Relaxed structures from a DFT study of a free-standing 0.94 nm diameter [001] nanowire of Al3Hf (I4/mmm); D022 structure, 36 atoms per repeat

They can include metastable forms, forms that only their symmetry keeps from distorting, and reference structures, such as a clean host or a free molecule. Many lattices were held, and may come from another functional.

A wire (27 Al and 9 Hf atoms), relaxed in PBEsol:
36
Lattice="8.849 0 0 0 20.1 0 0 -10.05 17.4071" pbc="T F F"
Hf 4.424 6.817 5.249
Al 0 7.514 5.189
Al 1.964 5.439 5.538
Al 6.883 5.438 5.54
Hf 4.424 3.868 5.856
Al 2.195 1.824 6.298
Al 6.656 1.827 6.287
Al 0.001 3.613 6.323
Al 2.165 7.922 6.498
Al 6.684 7.923 6.496
Al 4.425 8.426 7.724
Al 4.429 1.854 7.803
Al 2.281 3.968 7.769
Al 6.568 3.963 7.771
Al 4.427 5.844 7.793
Hf 8.848 6.156 7.806
Hf 0 9.013 7.784
Hf 8.846 1.442 8.063
Al 2.171 8.222 9.185
Al 6.678 8.22 9.184
Al 0 3.851 9.338
Al 2.339 1.87 9.545
Al 6.508 1.869 9.551
Hf 4.424 3.926 9.707
Al 2.091 5.587 9.772
Al 6.757 5.585 9.773
Hf 4.425 7.157 10.357
Al 0 7.495 10.479
Hf 0 1.946 11.158
Al 4.423 1.828 11.697
Al 2.29 3.544 11.749
Al 6.559 3.544 11.751
Hf 0 5.002 11.852
Al 2.211 6.64 12.099
Al 6.639 6.641 12.099
Al 4.425 5.121 12.245

A wire (27 Al and 9 Hf atoms), relaxed in r2SCAN:
36
Lattice="8.849 0 0 0 20.1 0 0 -10.05 17.4071" pbc="T F F"
Al 7.167 5.411 4.849
Al 8.191 7.667 5.242
Al 2.759 5.558 5.389
Al 1.888 3.041 5.5
Hf 5.113 7.189 5.506
Al 8.023 3.129 5.591
Hf 5.101 4.111 6.15
Al 2.191 7.945 6.257
Al 6.23 1.552 6.768
Hf 0.358 5.564 7.106
Al 3.604 1.644 7.261
Hf 0.512 1.808 7.697
Hf 8.631 8.52 7.695
Al 2.501 3.901 7.812
Al 3.85 6.135 7.801
Al 6.488 6.295 7.824
Al 4.943 8.586 7.93
Al 7.268 3.621 8.13
Al 2.317 8.111 9.008
Al 6.857 1.081 9.18
Hf 4.846 3.797 9.346
Al 2.653 1.966 9.678
Al 0.53 3.721 9.674
Al 6.758 8.517 9.775
Al 2.335 5.48 9.87
Al 0.103 7.004 9.929
Al 7.014 5.299 10.185
Hf 4.608 6.923 10.516
Hf 7.326 2.705 11.247
Al 4.42 2.422 11.844
Al 2.075 7.326 11.754
Al 7.115 7.191 12.042
Al 1.695 2.759 12.061
Hf 0.211 5.16 12.093
Al 3.243 4.959 12.246
Al 5.826 4.8 12.372
